{"formula": "Mo5Ge", "sg": "Cmmm", "xc": "SevenNet-l3i5 (machine-learned potential)", "cell volume per atom [Å3/atom]": 15.7}
{"formula": "La₂MnZnAs₂Se₂", "sg": "P4̄m2", "xc": "DFT-PBEsol", "remark": "not the ground state", "cell volume per atom [Å3/atom]": 21.2}
{"formula": "Ca₂LaInSi", "sg": "I4mm", "case": "-1.5% biaxial strain in the (001) plane", "xc": "DFT-r2SCAN", "cell volume per atom [Å3/atom]": 29.0}
{"formula": "Co₂Pt", "sg": "Cmcm", "case": "-1.2% uniaxial strain along [100]", "xc": "MEAM (force field)", "cell volume per atom [Å3/atom]": 12.8}
{"formula": "Ta₂Re₄W", "sg": "C2/m", "xc": "DFT-HSE06", "cell volume per atom [Å3/atom]": 15.6}
{"formula": "Rb₂GeSb₂", "sg": "Ibam", "xc": "DFT-HSE06", "cell volume per atom [Å3/atom]": 40.8}
{"formula": "Sc₃Hf₂N₄", "sg": "R3̄m", "xc": "DFT-PBEsol", "cell volume per atom [Å3/atom]": 12.7}
{"formula": "Ti₃Ni₂Cu", "sg": "P3̄m1", "xc": "DFT-PBEsol", "cell volume per atom [Å3/atom]": 13.4}